Computed values

Crystal; Symmetry; Theory; Remark; Mixing energy relative to Sc2PdZn and Mg2PdZn in the Fm-3m structure [meV atom⁻¹]
orthorhombic Mg2Sc4Pd3Zn3; Imm2; hybrid DFT (HSE06); doubtful: it includes the strain energy of another functional's geometry; -11.15